Task: estimate the LAK on r2SCAN geometries result for an H atom (neighbours Zn at 1.76 Å (which has 4 O); nearest O at 2.39 and 2.56 Å) with the most spin in its sphere at interstitial H (charge 0; as H on metal; nearest metals Zn at 1.8 Å, Ga at 3.1 Å, Zn at 3.2 Å, In at 3.2 Å and In at 3.3 Å) in reduced-density amorphous InGaZnO4 (ρ = 5.24 g cm⁻³) (remark: a learned potential made the glass; this form is never the stable one in HSE06).
Answer: isotropic part of the ¹H hyperfine tensor 1043 MHz, ¹H hyperfine coupling tensor principal component (smallest in magnitude) 1040 MHz, middle eigenvalue of the ¹H hyperfine matrix (ordered by magnitude) 1044 MHz and ¹H HFCC (largest-magnitude principal component) 1046 MHz